Calculated properties

F4LiPd (I4_1md) was studied in DFT (r2SCAN), where its largest atom-resolved magnetic moment equals 0.56 μ_B, its saturation magnetization equals 0.00 T and its energy advantage of parallel spin alignment over the best alternative arrangement equals -8 meV per magnetic atom.
Within an optimally tuned hybrid (PBE-based), Cs2TiI6 (Fm-3m) is found to have a tuned short-range Fock exchange fraction α of 41.9 % and a WF spread Ω for the orbital used to tune the hybrid of 2.68 Å².
Within hybrid DFT (HSE06), Cs7I6 (R-3) is found to have a calculated minimum direct energy gap of 1.29 eV.
NaNi3O6 (Cm) was studied in r2SCAN+U, where its formation enthalpy equals -1.02 eV/atom.
Within DFT (r2SCAN), HgKZn (Pnma) is found to have a ρ of 6.18 g/cm3, an energy relative to competing phases of 116 meV per atom, a cohesive energy of 1.02 eV/atom and a density of states at the Fermi energy of 0.53 per eV per atom.
V2MoCl7 (Cc) was studied in r2SCAN+U+rVV10, where its calculated band gap Eg equals 2.32 eV.
Within DFT-PBE, Hf4TiZr (P-6m2) is found to have a cell volume per atom of 21.6 Å³/atom.
Within r2SCAN+D4, patronite vanadium tetrasulfide is found to have a formation enthalpy of -0.67 eV/atom.
Within DFT (r2SCAN), C5O10Rb4 (P2/m) is found to have a cell volume per atom of 16.3 Å³/atom.
Na2Sr2(O2)3 (I213) was studied in DFT (r2SCAN), where its formation enthalpy equals -1.67 eV/atom.
CrAs (F-43m) was studied in DFT (r2SCAN), where its formation enthalpy equals -0.01 eV/atom.
Ir7Si6Ta4 (Im-3m) was studied in DFT-PBE, where its largest atom-resolved magnetic moment equals 0.29 μ_B, its saturation magnetization equals 0.10 T, its spin polarization ratio at the Fermi energy (absolute value) equals 50 % and its energy advantage of parallel spin alignment over the best alternative arrangement equals 4.2 meV per magnetic atom.
BaAlH5 (Pna21) (gap: G0W0, wavelength: 589, thickness: 500) was studied in r2SCAN with independent particles and G0W0's gap, at long wavelengths, where its independent-particle refractive index in the long-wavelength limit equals 1.94 and its long-wavelength birefringence in the independent-particle approximation equals 0.010.
Within r2SCAN+U, Co2Ni2O8Zn (Imm2) is found to have a cell volume per atom of 9.8 Å³/atom.
W4MnFeB4 (P4/mbm) was studied in DFT (r2SCAN), where its ρ equals 13.97 g/cm3, its cohesive energy equals 6.86 eV/atom and its density of states at the Fermi energy equals 0.254 per eV per atom.
Gd2HSi2Zn (P4/mbm) was studied in DFT (r2SCAN), where its magnetic moment per atom equals 0.00 μB/atom.